Simulation summary

amorphous HfO2 with 6.7 OH per nm², C atom (in C4H10O3P; bonded to 3 H and C) of reacted BuPO3H2 (split into C4H10O3P (on Hf) and H (on O)), coverage 0.42 per nm²; HSE06 ΔSCF on r²SCAN+rVV10 geometries (remark: not checked against measurements; one small patch, and a learned potential made the glass; other products may be lower); core-level C 1s binding-energy shift (relative to C bonded to 3 H and C in gaseous BuPO3H2): -1.04 eV
α-cristobalite SiO₂(101) slab with Si-H coverage of 4.9/nm², C atom (in C5H9O2; bonded to 3 H and C; one of 2 alike) of reacted acetylacetone (enol) (turned into C5H9O2 (with H from the slab, on Si)), θ = 0.61 nm⁻²; PBEsol ΔSCF on r²SCAN+rVV10 geometries (remark: not checked against measurements; other products may be lower); C 1s binding energy shift referenced to gas-phase 2,4-pentanedione (C bonded to 3 H and C), mean over 2 such atoms: -1.04 eV